## aqueous [Pb(C2H7NO)(OH)(H2O)]⁺, seesaw, singlet, ligand bound by 1 alcohol OH and 1 amine N, protonated at coordinated alcohol O; ligand, in any protonation state: ethanolamine
B3LYP-D4/C-PCM with 12 explicit outer waters results
mean lead–amine nitrogen bond length: 2.480 Å
mean Pb–OH bond length to the ligand's alcohol group: 2.624 Å
mean Pb–O(hydroxo) distance: 2.270 Å
Pb–water bond distance (avg.): 2.638 Å
total number of HBs donated to the outer solvating waters: 5
number of hydrogen bonds accepted from outer-sphere water molecules: 4